DFT results

r²SCAN predicts that the strontium gold germanide Sr3Au4Ge4 in Immm, #71 has an electron occupation of the 5d subshell per gold atom of 9.6, a barycentre of the filled part of the Au 5d band referenced to the Fermi energy of -5.03 eV, an electron occupation of the 4s subshell per germanium atom of 1.7, a barycentre of the filled part of the Ge 4s band referenced to the Fermi energy of -8.33 eV, an electron occupation of the 4p subshell per germanium atom of 3.3 and a barycentre of the filled part of the Ge 4p band referenced to the Fermi energy of -2.77 eV.

r²SCAN gives the cesium calcium copper fluoride Cs2CaCu3F12 in R-3m, #166 an electron occupation of the 5p subshell per cesium atom of 6.0, a barycentre of the filled part of the Cs 5p band referenced to the Fermi energy of -6.52 eV, an electron occupation of the 3d subshell per copper atom of 8.8, a barycentre of the filled part of the Cu 3d band referenced to the Fermi energy of -3.90 eV, an electron occupation of the 2p subshell per fluorine atom of 5.7 and a barycentre of the filled part of the F 2p band referenced to the Fermi energy of -3.69 eV.

r²SCAN predicts that intermetallic La6FeAu2 in P21/c, #14 has an electron occupation of the 5d subshell per lanthanum atom of 2.2, a barycentre of the filled part of the La 5d band referenced to the Fermi energy of -1.40 eV, an electron occupation of the 4f subshell per lanthanum atom of 0.2, a barycentre of the filled part of the La 4f band referenced to the Fermi energy of -1.32 eV, an electron occupation of the 3d subshell per iron atom of 7.0 and a barycentre of the filled part of the Fe 3d band referenced to the Fermi energy of -1.57 eV.

r²SCAN predicts that intermetallic La6Ag2Au in P-3m1, #164 has an electron occupation of the 5d subshell per lanthanum atom of 2.3, a barycentre of the filled part of the La 5d band referenced to the Fermi energy of -1.22 eV, an electron occupation of the 4f subshell per lanthanum atom of 0.1, a barycentre of the filled part of the La 4f band referenced to the Fermi energy of -1.03 eV, an electron occupation of the 4d subshell per silver atom of 9.7 and a barycentre of the filled part of the Ag 4d band referenced to the Fermi energy of -5.02 eV.

r²SCAN predicts that the rubidium platinum germanide RbPtGe2 in Cmcm, #63 has an electron occupation of the 4p subshell per rubidium atom of 6.0, a barycentre of the filled part of the Rb 4p band referenced to the Fermi energy of -12.13 eV, an electron occupation of the 5d subshell per platinum atom of 9.0, a barycentre of the filled part of the Pt 5d band referenced to the Fermi energy of -3.68 eV, an electron occupation of the 4s subshell per germanium atom of 1.6 and a barycentre of the filled part of the Ge 4s band referenced to the Fermi energy of -8.07 eV.

r²SCAN gives the indium titanium sulfide InTi5S8 in C2/m, #12 an electron occupation of the 5s subshell per indium atom of 1.8, a barycentre of the filled part of the In 5s band referenced to the Fermi energy of -4.01 eV, an electron occupation of the 5p subshell per indium atom of 0.9, an electron occupation of the 3d subshell per titanium atom of 2.8, a barycentre of the filled part of the Ti 3d band referenced to the Fermi energy of -3.09 eV and an electron occupation of the 3p subshell per sulfur atom of 4.6.

r²SCAN predicts that intermetallic SrY4Zn5 in P4/mmm, #123 has an electron occupation of the 4d subshell per yttrium atom of 2.5, a barycentre of the filled part of the Y 4d band referenced to the Fermi energy of -1.70 eV, an electron occupation of the 3d subshell per zinc atom of 9.9 and a barycentre of the filled part of the Zn 3d band referenced to the Fermi energy of -7.19 eV.

r²SCAN predicts that FLaO4Ru in C2/m, #12 has an electron occupation of the 2p subshell per oxygen atom of 4.7, a centre of gravity of the occupied O 2p states with respect to the top of the valence band of -3.86 eV, an electron occupation of the 2p subshell per fluorine atom of 5.5 and a centre of gravity of the occupied F 2p states with respect to the top of the valence band of -3.77 eV.

r²SCAN gives intermetallic LiZrPtAl in F-43m, #216 an electron occupation of the 4d subshell per zirconium atom of 3.2, a centre of gravity of the occupied Zr 4d states with respect to the top of the valence band of -1.93 eV, an electron occupation of the 5d subshell per platinum atom of 8.8, a centre of gravity of the occupied Pt 5d states with respect to the top of the valence band of -3.71 eV, an electron occupation of the 3p subshell per aluminum atom of 2.7 and a centre of gravity of the occupied Al 3p states with respect to the top of the valence band of -2.14 eV.

r2SCAN+rVV10 gives the potassium indium arsenide K2In2As3 in P21/c, #14 an electron occupation of the 3p subshell per potassium atom of 6.0, a centre of gravity of the occupied K 3p states with respect to the top of the valence band of -14.36 eV, an electron occupation of the 5s subshell per indium atom of 1.1, a centre of gravity of the occupied In 5s states with respect to the top of the valence band of -5.36 eV, an electron occupation of the 5p subshell per indium atom of 1.8 and an electron occupation of the 4s subshell per arsenic atom of 1.6.

r2SCAN+rVV10 predicts that La2OTe2 in Ibam, #72 has an electron occupation of the 5d subshell per lanthanum atom of 1.6, a centre of gravity of the occupied La 5d states with respect to the top of the valence band of -3.06 eV, an electron occupation of the 4f subshell per lanthanum atom of 0.2, a centre of gravity of the occupied La 4f states with respect to the top of the valence band of -2.09 eV, an electron occupation of the 2p subshell per oxygen atom of 4.7 and a centre of gravity of the occupied O 2p states with respect to the top of the valence band of -3.87 eV.

r²SCAN gives the uranium iron silicide U6Fe16Si7 in Fm-3m, #225 an electron occupation of the 6d subshell per uranium atom of 3.3, a barycentre of the filled part of the U 6d band referenced to the Fermi energy of -2.75 eV, an electron occupation of the 5f subshell per uranium atom of 2.9, a barycentre of the filled part of the U 5f band referenced to the Fermi energy of -0.90 eV, an electron occupation of the 3d subshell per iron atom of 6.7 and a barycentre of the filled part of the Fe 3d band referenced to the Fermi energy of -2.60 eV.